DFT results

formula & symmetry & theory & result & experimental value \\
\hline
Si11Sn & R3 & DFT-r2SCAN & C13 33.24 GPa; C33 210.3 GPa; C44 49.33 GPa & - \\
hcp Na & - & DFT-PBEsol & C13 3.23 GPa; C33 15.31 GPa; C44 2.21 GPa; Poisson's ratio from the Hill-averaged bulk and shear moduli 0.354; longitudinal acoustic velocity (polycrystalline average) 3.247 km s⁻¹ & Na (Im-3m): longitudinal speed of sound 3310 m/s (293 K); Na (bcc, Im-3m): Poisson's ratio 0.342 \\
NaZn2 & P6/mmm & revPBE & C13 25.27 GPa; C33 45.15 GPa; C44 22.46 GPa; Poisson's ratio from the Hill-averaged bulk and shear moduli 0.237; longitudinal acoustic velocity (polycrystalline average) 3.963 km s⁻¹; transverse acoustic velocity vT in polycrystalline form 2.326 km s⁻¹ & - \\
HgMg3S3Se & P3m1 & DFT-PBEsol & C13 41.02 GPa; C33 80.37 GPa; C44 14.27 GPa; Poisson's ratio from the Hill-averaged bulk and shear moduli 0.368; longitudinal acoustic velocity (polycrystalline average) 4.465 km s⁻¹; transverse acoustic velocity vT in polycrystalline form 2.037 km s⁻¹ & - \\
Mg3SeTe2 & P-3m1 & DFT-PBEsol & C13 32.19 GPa; C33 98.88 GPa; C44 37.34 GPa & - \\
AlB2-type B2W & - & DFT-PBEsol & C13 272.6 GPa; C33 419.8 GPa; C44 154.3 GPa; Poisson's ratio from the Hill-averaged bulk and shear moduli 0.292; longitudinal acoustic velocity (polycrystalline average) 6.544 km s⁻¹; transverse acoustic velocity vT in polycrystalline form 3.545 km s⁻¹ & - \\
W3MoO8 & P-6m2 & r2SCAN+rVV10 & C13 13.40 GPa; C33 62.72 GPa; C44 13.81 GPa & - \\
Al3As2P & P3m1 & DFT-PBEsol & C13 39.90 GPa; C33 148.5 GPa; C44 36.79 GPa; Poisson's ratio from the Hill-averaged bulk and shear moduli 0.268; HV (empirical estimate) 6.297 GPa; longitudinal acoustic velocity (polycrystalline average) 6.370 km s⁻¹ & - \\
Al2GaIn3P6 & P3m1 & DFT-PBEsol & C13 41.65 GPa; C33 147.6 GPa; C44 33.64 GPa; Poisson's ratio from the Hill-averaged bulk and shear moduli 0.281; HV (empirical estimate) 5.803 GPa; longitudinal acoustic velocity (polycrystalline average) 5.640 km s⁻¹ & - \\
SbScSe2Te & R3m & optB88-vdW & C13 19.11 GPa; C33 48.99 GPa; C44 19.32 GPa & - \\
Al2NiRh & P4/mmm & DFT-PBEsol & C13 160.9 GPa; C33 246.2 GPa; C44 122.9 GPa; intraband plasma frequency ωp (isotropic average) 5.298 eV; free-carrier plasma energy in the ab plane 5.339 eV; c-axis Drude plasma frequency 5.215 eV & - \\
Al3AsP2 & I-4m2 & DFT-PBE & C13 55.12 GPa; C33 118.2 GPa; C44 58.51 GPa; Poisson's ratio from the Hill-averaged bulk and shear moduli 0.250; HV (empirical estimate) 6.925 GPa; longitudinal acoustic velocity (polycrystalline average) 7.046 km s⁻¹ & - \\
simple hexagonal Sn & - & DFT-PBEsol & C13 12.09 GPa; C33 146.7 GPa; C44 20.64 GPa; Poisson's ratio from the Hill-averaged bulk and shear moduli 0.318; longitudinal acoustic velocity (polycrystalline average) 3.448 km s⁻¹; transverse acoustic velocity vT in polycrystalline form 1.782 km s⁻¹ & Sn (I41/amd): longitudinal speed of sound 3.32 km/s (298 K), transverse speed of sound 1594 m/s, or 1.594 km/s (293 K); Sn (tetragonal, I41/amd): Poisson's ratio 0.33 (298 K) \\
3R-S2Ta & - & DFT (LDA) & C13 13.73 GPa; C33 72.19 GPa; C44 17.45 GPa; Poisson's ratio from the Hill-averaged bulk and shear moduli 0.253 & - \\
HfMoN2 & P-6m2 & DFT-PBEsol & C13 176.3 GPa; C33 665.9 GPa; C44 194.2 GPa; Poisson's ratio from the Hill-averaged bulk and shear moduli 0.242; longitudinal acoustic velocity (polycrystalline average) 7.008 km s⁻¹; transverse acoustic velocity vT in polycrystalline form 4.088 km s⁻¹ & - \\
GaN2Y & R-3m & DFT-PBEsol & C13 99.92 GPa; C33 344.5 GPa; C44 61.59 GPa; Poisson's ratio from the Hill-averaged bulk and shear moduli 0.385; longitudinal acoustic velocity (polycrystalline average) 6.144 km s⁻¹; transverse acoustic velocity vT in polycrystalline form 2.656 km s⁻¹ & - \\